According to PBEsol, PtIrMnTi (Pmmm) has a bulk modulus K of 219 GPa.
According to PBEsol, ordered TiAuAl₀.₅In₀.₅ (P4̄m2) has a bulk modulus K of 125 GPa.
At the rev-vdW-DF2 level, MnCa₂Br₆ (R3̄) shows a bulk modulus K of 17 GPa.
At the PET-OMat-S (machine-learned potential) level, Cu2TlBSe4 (Ama2) shows a bulk modulus K of 60 GPa.
At the MACE-MPA-0 (machine-learned potential) level, Cd₂IrSr₂ (C2/m) shows a bulk modulus K of 35 GPa.
According to optPBE-vdW, CdHg₂STe₂ (I4̄m2) has a bulk modulus K of 38 GPa.
According to PBEsol, AlBa₂GeP (P2₁/m) has a bulk modulus K of 27 GPa.
At the MACE-MPA-0 (machine-learned potential) level, PbTi₂LiO₆ (C2/c) shows a bulk modulus K of 71 GPa.
According to EAM (force field), Cu₇Co₃ (C2/m) has a bulk modulus K of 127 GPa.
According to PET-MAD-S 1.6+D3(BJ) (machine-learned potential), ordered HgSe₀.₇₅S₀.₂₅ (Cm) has a bulk modulus K of 22 GPa.
At the PET-OMat-S (machine-learned potential) level, Sn₄ZnNi₂ (R3̄m) shows a bulk modulus K of 75 GPa.
According to PET-OMat-S (machine-learned potential), Al₅Ir (P4/mmm) has a bulk modulus K of 97 GPa.
At the PBEsol level, ordered In₀.₅Al₀.₅P₀.₅Sb₀.₅ (P4̄m2) shows a bulk modulus K of 59 GPa.
At the HSE06 level, ZrAl₂O₅ (Cmcm) shows a bulk modulus K of 170 GPa.
According to PBEsol, MgSiCo₂ (Fm3̄m) has a bulk modulus K of 185 GPa.
At the PET-OMat-S (machine-learned potential) level, Co2BiO6 (P-31m) shows a bulk modulus K of 123 GPa.
At the MACE-MPA-0 (machine-learned potential) level, Al₄MgCa (F4̄3m) shows a bulk modulus K of 58 GPa.
At the HSE06+D3(BJ) level, C₁₄H₈S₂ (P2₁/c) shows a bulk modulus K of 11 GPa.
At the PET-OMAD-S (machine-learned potential) level, Mg2Hg2S3Se (R3m) shows a bulk modulus K of 54 GPa.
At the r2SCAN level, RuNbLiSi (F4̄3m) shows a bulk modulus K of 190 GPa.
According to EAM (force field), NiPt₂Pd₃Fe₂ (Pmm2) has a bulk modulus K of 190 GPa.
At the SevenNet-l3i5 (machine-learned potential) level, Pd₇Ta (C2/m) shows a bulk modulus K of 183 GPa.
According to MACE-MPA-0 (machine-learned potential), Na2CoSnSe4 (I-4) (remark: doubtful: it relaxed to a cell whose proportions differ from the given one's by over 8%) has a bulk modulus K of 24 GPa.
According to EAM (force field), CuNi₃Fe₂ (P4/mmm) has a bulk modulus K of 139 GPa.
According to r2SCAN, Al₅CoPdSr (Imm2) has a bulk modulus K of 78 GPa.
According to EAM (force field), Ni₉Fe₇ (I4/mmm) (remark: not the ground state; doubtful: it relaxed to a cell whose proportions differ from the given one's by over 8%) has a bulk modulus K of 143 GPa.
At the PBEsol level, SrRu2Se6 (P-31m) shows a bulk modulus K of 80 GPa.
According to PBEsol, IrPbBaGe₂ (I4mm) has a bulk modulus K of 84 GPa.
According to SevenNet-l3i5 (machine-learned potential), V2Fe3Ni4 (C2/m) has a bulk modulus K of 165 GPa.
According to PBEsol, SnRu₂Y₃ (P4/mmm) has a bulk modulus K of 97 GPa.
According to r2SCAN, Cu₂Ni₄Fe (C2/m) has a bulk modulus K of 194 GPa.
At the PBEsol level, ordered In₀.₂Ga₀.₄Al₀.₄P (I4̄m2) shows a bulk modulus K of 82 GPa.